Simulation summary

ordered Zr$_{0.25}$Ti$_{0.75}$O$_2$ (P2, No. 3), -0.8% [001] uniaxial strain by PBEsol -> hole effective mass (harmonic mean over directions) 2.198 m0, E(ε) − E(0) 0.509 meV/atom, σ (uniaxial, tension positive) -1.913 GPa
ordered WS$_{1.5}$Te$_{0.5}$ (P3m1, No. 156), -3.6% [1$\bar{1}$00] uniaxial strain by LDA -> hole effective mass (harmonic mean over directions) 0.892 m0
WMo$_3$SeTe$_7$ (P3m1, No. 156) by rVV10 -> hole effective mass (harmonic mean over directions) 1.259 m0
quartz-type beryllium difluoride (P3$_1$21, No. 152) by r2SCAN (remark: doubtful) -> hole effective mass (harmonic mean over directions) 6.016 m0
ordered Sn$_{0.5}$Si$_{0.5}$C (P3m1, No. 156), ε$_{biax}$ = +1.2% in the (0001) plane by PBE -> hole effective mass (harmonic mean over directions) 0.440 m0, E(ε) − E(0) 3.979 meV/atom, mean in-plane stress (negative in compression) 4.269 GPa
monoclinic indium digermanate, ε$_{biax}$ = +1.2% in the (010) plane by PBE -> hole effective mass (harmonic mean over directions) 1.076 m0, E(ε) − E(0) 1.958 meV/atom, mean in-plane stress (negative in compression) 2.105 GPa
ordered Mg$_{0.75}$Zn$_{0.25}$O (P3m1, No. 156) by PBE -> hole effective mass (harmonic mean over directions) 0.995 m0
InScO$_3$ (P6$_3$/mmc, No. 194), ε$_{biax}$ = +1.5% in the (0001) plane, all other strains zero by rev-vdW-DF2 (remark: doubtful) -> hole effective mass (harmonic mean over directions) 0.654 m0